formula & system & method & remark & work function of the bare surface [eV] \\
\hline
bare Ni(111) & ordered monolayer of the alkyne C20H38 (R-C≡CH → RCC* + ½ H2, R = octadecyl), 5.5 molecules per nm², 2 per cell & optB88-vdW on rev-vdW-DF2 geometries & not checked against measurements; noisy by about 0.05 eV & 5.39 \\
bare Rh(111) & ordered monolayer of the phosphonic acid C11H25O4P (R-PO(OH)2 → RPO3H* + ½ H2, R = 11-hydroxyundecyl), 4.6 molecules per nm², 2 per cell & optB88-vdW on rev-vdW-DF2 geometries & not checked against measurements; noisy by about 0.05 eV & 5.47 \\
uncoated RuAl(110) substrate & ordered monolayer of C6H6O (R-OH → RO* + ½ H2, R = phenyl), Γ = 3.19 molecules nm⁻², 2/cell & BEEF-vdW on rev-vdW-DF2 geometries & not checked against measurements; r2SCAN+rVV10's magnetism here may be an artefact & 4.91 \\
adsorbate-free Cu(110) surface & ordered monolayer of the thiol C6H6S (R-SH → RS* + ½ H2, R = phenyl), Γ = 3.72 molecules nm⁻², 1/cell & optB88-vdW on rev-vdW-DF2 geometries & not checked against measurements; noisy by about 0.05 eV & 4.75 \\
adsorbate-free Au(111) surface & ordered monolayer of the sulfonic acid C4H10O3S (R-SO3H → RSO3* + ½ H2, R = butyl), Γ = 4.58 molecules nm⁻², 1/cell & optB88-vdW on rev-vdW-DF2 geometries & not checked against measurements; noisy by about 0.05 eV; without the herringbone reconstruction & 5.46 \\
bare θ-TaN(0001), ending in Ta & ordered monolayer of the thiol C10H5F17S (R-SH → RS* + ½ H2, R = 1H,1H,2H,2H-perfluorodecyl), 3.84 molecules per nm², 2 per cell & optB88-vdW on rev-vdW-DF2 geometries & not checked against measurements; noisy by about 0.05 eV & 5.26 \\
adsorbate-free Al(111) surface & ordered monolayer of the phosphonic acid C10H6F17O3P (R-PO(OH)2 → RPO3* + H2, R = 1H,1H,2H,2H-perfluorodecyl), Γ = 2.9 molecules nm⁻², 1/cell & BEEF-vdW on rev-vdW-DF2 geometries & not checked against measurements & 4.26 \\
adsorbate-free Ir(111) surface & ordered monolayer of the carboxylic acid C12H25NO2 (R-COOH → RCOO* + ½ H2, R = 11-aminoundecyl), Γ = 5.24 molecules nm⁻², 1/cell & r²SCAN+rVV10 on rev-vdW-DF2 geometries & not checked against measurements & 5.64 \\
uncoated NiAl(110) substrate & ordered monolayer of the phosphonic acid C12H27O3P (R-PO(OH)2 → RPO3H* + ½ H2, R = dodecyl), Γ = 3.46 molecules nm⁻², 2/cell & optB88-vdW on rev-vdW-DF2 geometries & not checked against measurements; noisy by about 0.05 eV & 4.90 \\
adsorbate-free Nb(110) surface & ordered monolayer of the carboxylic acid C7H6O2 (R-COOH → RCOO* + ½ H2, R = phenyl), Γ = 4.34 molecules nm⁻², 2/cell & r²SCAN+rVV10 on rev-vdW-DF2 geometries & not checked against measurements & 4.67 \\
adsorbate-free Ta(110) surface & ordered monolayer of the thiol C7H8S (R-SH → RS* + ½ H2, R = benzyl), Γ = 4.35 molecules nm⁻², 2/cell & r²SCAN+rVV10 on rev-vdW-DF2 geometries & not checked against measurements & 5.01 \\
adsorbate-free Pd(111) surface & ordered monolayer of the amine C10H6F17N (R-NH2 → RNH2*, R = 1H,1H,2H,2H-perfluorodecyl), Γ = 3.81 molecules nm⁻², 1/cell & optB88-vdW on rev-vdW-DF2 geometries & not checked against measurements; r2SCAN+rVV10's magnetism here may be an artefact; noisy by about 0.05 eV & 5.59 \\